At the DFT (r2SCAN) level, a mercury substitutional on cadmium in ordered Cd₀.₂Zn₀.₈Se₀.₂Te₀.₈ in Cm (1 in 5) shows a lattice constant a of 7.503 Å, a lattice constant b of 21.55 Å, a lattice constant c of 4.326 Å, a mean distance from the doped site to its 4 nearest neighbours of 2.759 Å and a change in volume per atom of 0.050 %.
According to DFT (r2SCAN), ScPd₂Ag in P4/mmm has a lattice constant a of 4.138 Å and a lattice constant c of 3.795 Å.
According to hybrid DFT (HSE06), a fluorine substitutional on oxygen in Rb₂PdO₂ in Immm (1 in 14) has a lattice constant a of 3.224 Å, a lattice constant b of 6.252 Å, a lattice constant c of 9.071 Å, a mean distance from the doped site to its 2 nearest neighbours of 2.355 Å and a change in volume per atom of 1.595 %.
At the DFT (PBEsol) level, ordered Sn₀.₁₈₇₅Si₀.₈₁₂₅ in Cm shows a lattice constant a of 6.896 Å, a lattice constant b of 3.981 Å and a lattice constant c of 26.27 Å.
According to DFT (r2SCAN), Ta₃Ga₂N in P4₁32 has a lattice constant a of 6.980 Å, a density of 13.60 g/cm³, a mean distance to the nearest neighbour of 2.320 Å and a shortest distance between two atoms of 2.185 Å.
At the r2SCAN+D3(BJ) level, Cl substituting for S (site 3 of 3) in Hg6S5Te in C2 (1 in 15) shows a lattice constant a of 7.411 Å, a lattice constant b of 4.179 Å, a lattice constant c of 19.48 Å and a mean distance from the doped site to its 2 nearest neighbours of 2.647 Å.
At the DFT (r2SCAN) level, Hf2Ti6C5 in Cm shows a lattice constant a of 10.78 Å, a lattice constant b of 6.206 Å and a lattice constant c of 6.174 Å.
At the hybrid DFT (HSE06) level, La₂MoO₆ in P2₁/c shows a lattice constant a of 5.583 Å, a lattice constant b of 6.174 Å and a lattice constant c of 9.275 Å.